Calculations on SnO2(001) (No. 62) (slab thickness = 16.9 Å) with r²SCAN yield an E_vac − E_CBM of 6.40 eV. Experiment gives SnO2 (rutile, P42/mnm) an electron affinity of 4.5 eV (approximate, from conduction band minimum versus vacuum).

With GGA-PBEsol, we obtain for Ir3CoTa4Ge4 (No. 6) an electronic DOS in a window of about ±0.4 eV centered on the Fermi energy of 0.409 states/eV per atom and an energy of mixing ΔE_mix (reference states: TaCoGe and TaIrGe, both in space group Pnma) of 4.064 meV/atom.

Calculations on Pb2ScBa3O9 (No. 164) with GGA-PBEsol yield an electronic DOS in a window of about ±0.4 eV centered on the Fermi energy of 0.673 states/eV per atom.

With r2SCAN+rVV10, we obtain for Ni2Pt2CoMn(001) (No. 10) (slab thickness = 12.7 Å) (remark: doubtful: it includes the strain energy of another functional's geometry) a γ_surf of 1.74 J m⁻².

Calculations on Zr2N2Se(10-11) (No. 194) (slab thickness = 12.2 Å) with HSE06 yield a calculated energy band gap of 1.83 eV.

With LDA, we obtain for a film with its surfaces parallel to the (10-10) planes of SnAgY (ca. 8 Å thick, outermost silver exchanged for gold) a work function φ of 4.91 eV.

With HSE06, we obtain for a neutral vacancy on the sulfur sublattice (V_S) (site 3 of 4) in Cd2MgS2Se (No. 8) (36-site supercell) a calculated widest band gap in the vicinity of the Fermi level of 2.429 eV and a calculated energy separation between the highest filled and lowest empty states of 2.429 eV.

Calculations on the (110) surface of Co2ZnAl3 (P4/mmm) (6.1 Å film) with r2SCAN+rVV10 yield an electronic DOS in a window of about ±0.2 eV centered on the Fermi energy of 0.329 states/eV per atom and a max. atomic spin moment m_s of 1.276 Bohr magnetons.

With LDA, we obtain for LaO2(010) (No. 38) (slab thickness = 5.6 Å) (remark: doubtful: it includes the strain energy of another functional's geometry) a γ_surf of 1.31 J m⁻².

With r²SCAN, we obtain for CuAu5Ca6 (No. 65) an electronic DOS in a window of about ±0.4 eV centered on the Fermi energy of 0.621 states/eV per atom.

Calculations on ordered Sn0.4Ge0.6 (No. 8) with HSE06 yield an electronic DOS in a window of about ±0.4 eV centered on the Fermi energy of 0.033 states/eV per atom.

With PBEsol+DMFT, we obtain for a chromium substitutional on germanium (Cr_Ge) in orthorhombic CuGeO3 (substitution level 1/6) (remark: not the ground state) a largest screened d-shell local moment in the paramagnetic phase of 1.881 Bohr magnetons and an instantaneous d-shell moment (maximum over sites) of 2.251 Bohr magnetons.

With HSE06, we obtain for the (100) surface of TaCoNi2 (I-4m2) (5.4 Å film) a work function φ of 4.34 eV.

Calculations on Ga3ZnY2 (No. 156) with GGA-PBEsol yield a bulk modulus B of 81 GPa.

With HSE06, we obtain for the (10-10) surface of MgScGa (P63/mmc) (12.3 Å film) (remark: doubtful: it includes the strain energy of another functional's geometry) a γ_surf of 1.69 J m⁻².

With r2SCAN+D4, we obtain for the (100) surface of MgZn2S2Te (Imm2) (10.0 Å film) a γ_surf of 0.45 J m⁻².

With r²SCAN, we obtain for Al4CoY2Ge2 (No. 139) an E_form of -0.70 eV per atom.

Calculations on WTa3As4 (No. 9) with vdW-DF2 (remark: doubtful: it includes the strain energy of another functional's geometry) yield an energy of mixing ΔE_mix (reference states: WAs and TaAs, both in space group Pnma) of -13.79 meV/atom.

With GGA-PBEsol, we obtain for Fe2LaBa3O9 (No. 164) a lattice constant a of 5.674 Å and a c of 7.223 Å.

Calculations on NaCoBa2N (No. 123) with PBEsol+DMFT yield a largest screened d-shell local moment in the paramagnetic phase of 0.825 Bohr magnetons, an instantaneous d-shell moment (maximum over sites) of 1.706 Bohr magnetons and a quasiparticle mass enhancement 1/Z of 1.956.

With r²SCAN, we obtain for Na2In2AsP (P-1) a transverse elastic wave velocity in the polycrystal of 1.984 km/s and a Θ_D (elastic) of 222.4 K.

With r²SCAN, we obtain for RhZrAs(10-10) (No. 189) (slab thickness = 17.2 Å) (remark: doubtful: the cell's symmetry or starting geometry may have kept it from a lower structure) a γ_surf of 1.99 J m⁻².

With rVV10, we obtain for MoTiV2S8 (No. 25) an electronic DOS in a window of about ±0.4 eV centered on the Fermi energy of 0.513 states/eV per atom, a spin polarization near E_F of 21.64 % and a max. atomic spin moment m_s of 0.783 Bohr magnetons.

With PET-OMat-S (machine-learned potential), we obtain for a molybdenum substitutional on tungsten (Mo_W) (3-fold site) in AlWNb2C2 (No. 156) (substitution level 1/8) a substitutional energy of -0.36 eV.

Calculations on Al6Ti12C5N (No. 162) with vdW-DF-cx yield an electronic DOS in a window of about ±0.4 eV centered on the Fermi energy of 0.405 states/eV per atom.

With AM05, we obtain for Pt6Al5In3Si (R3) an electronic DOS in a window of about ±0.4 eV centered on the Fermi energy of 0.194 states/eV per atom and an energy of mixing ΔE_mix (reference states: Pt6In8Si and Pt6Al8Si, both in space group R-3) of 44.21 meV/atom.

With SOGGA, we obtain for an yttrium substitutional on strontium (Y_Sr) (16-fold site) in Ga9Sr5 (No. 166) (substitution level 1/10) (remark: doubtful: it includes the strain energy of another functional's geometry) a substitutional energy of -0.43 eV.

With GGA-PBEsol, we obtain for Zn4BeS5 (No. 160) a stiffness matrix element C13 of 48.10 GPa, a stiffness matrix element C33 of 158.2 GPa, a stiffness matrix element C44 of 33.22 GPa, an isotropic Poisson ratio (VRH) of 0.301, an aggregate compressional wave velocity V_P of 5.789 km/s and a transverse elastic wave velocity in the polycrystal of 3.089 km/s.

Calculations on SnHgCu2Se2S2 (No. 42) with r²SCAN yield an E_form of -0.36 eV per atom.

With r2SCAN+D3(BJ)-ATM, we obtain for a bismuth substitutional on mercury (Bi_Hg) (site 2 of 3) in ordered Hg0.6Zn0.4Se (No. 8) (substitution level 1/9) (remark: doubtful) a substitutional energy of 0.39 eV.

Calculations on Al2GaInP2Sb2 (No. 8) with GGA-PBEsol (remark: doubtful: the gap is so narrow that the bands may be crossed or inverted) yield a calculated energy band gap of 0.06 eV.

Calculations on a palladium substitutional on platinum (Pd_Pt) in Pt3CoSe8 (No. 166) (doped with 16.7% palladium) with r2SCAN+rVV10 yield a lattice constant a of 7.300 Å, a c of 16.57 Å, a mean dopant-site bond length (CN = 6) of 2.505 Å and a relative change in volume per atom of -0.184 %.